niobium phosphide (I41md), (110) facet, 4.7 Å film by PET-MAD-S 1.6+D3(BJ) (machine-learned potential) => surface energy 2.48 J/m²
ordered Ga0.5Al0.5P (R3m), (11-20) facet, 7.7 Å film by PET-MAD-S 1.6 (machine-learned potential) => surface energy 0.95 J/m²
NiAs-type chromium monotelluride, (11-20) facet, 6.2 Å film by PBE => surface energy 0.52 J/m²
NiFe2Ru (P4/mmm), (110) facet, 8.4 Å film by PW91 (remark: doubtful: it includes the strain energy of another functional's geometry) => surface energy 1.86 J/m²
SbAs (R3m), (11-20) surface, 4.0 Å film by LDA => surface energy 0.44 J/m²
Al3Ni2Ti (P-3m1), (10-10) facet, 9.7 Å film by MEAM (force field) => surface energy 1.25 J/m²
C40 TaSi2 (P6222), (0001) surface, 6.6 Å film by PBE => surface energy 2.33 J/m²
Sc2AlN3 (I4/mmm), (001) surface, 13.1 Å film by RPBE (remark: doubtful: it includes the strain energy of another functional's geometry) => surface energy 0.81 J/m²
Cu4SrAs2 (R-3m), (10-10) facet, 4.9 Å film by LDA (remark: doubtful: it includes the strain energy of another functional's geometry) => surface energy 1.41 J/m²
Pb2SSe (R-3m), (11-20) surface, 4.2 Å film by PBEsol => surface energy 0.27 J/m²
Nb2CN (P-6m2), (11-20) facet, 6.0 Å film by optB88-vdW (remark: doubtful: it includes the strain energy of another functional's geometry) => surface energy 3.03 J/m²
Li2CuGe (F-43m), (110) surface, 8.5 Å film by WC (remark: doubtful: it includes the strain energy of another functional's geometry) => surface energy 1.00 J/m²
CrWSi4 (Cmmm), (100) facet, 6.7 Å film by PET-OMat-S (machine-learned potential) => surface energy 1.94 J/m²
GeSi2N4 (P21/m), (010) surface, 4.5 Å film by LDA (remark: doubtful: it includes the strain energy of another functional's geometry) => surface energy 3.00 J/m²
orthorhombic nickel monosilicide (Pnma), (001) facet, 11.0 Å film by PBEsol => surface energy 2.11 J/m²
Ga2PdLi (Fm-3m), (110) facet, 4.4 Å film by PBE => surface energy 0.73 J/m²
rutile-type ruthenium dioxide, (001) facet, 7.7 Å film by vdW-DF-C09 (remark: doubtful: it includes the strain energy of another functional's geometry) => surface energy 2.34 J/m²
AlGa2PAs2 (P3m1), (11-20) facet, 10.0 Å film by PBE => surface energy 0.65 J/m²
VMoGe4 (P21/m), (010) surface, 3.4 Å film by r²SCAN (remark: doubtful: it includes the strain energy of another functional's geometry) => surface energy 1.61 J/m²
CuCo (P2/m), (001) facet, 6.1 Å film by r²SCAN (remark: doubtful: it includes the strain energy of another functional's geometry) => surface energy 1.85 J/m²
stishovite (silica), (110) facet, 8.9 Å film by PBEsol => surface energy 1.44 J/m² [experiment: SiO2 (phase not stated): mean surface energy 0.287 J/m² (surface free energy in vacuo)]
3C-silver, (001) facet, 16.2 Å film by PBE (remark: doubtful: it includes the strain energy of another functional's geometry) => surface energy 0.93 J/m² [experiment: Ag (Fm-3m): mean surface energy 1.14 J/m² (crystal-vapour)]
InAu3 (Pmmn), (100) facet, 7.1 Å film by PBE (remark: doubtful: it includes the strain energy of another functional's geometry) => surface energy 0.47 J/m²
PdNiGe2 (Pmn21), (100) facet, 8.8 Å film by PBE => surface energy 1.21 J/m²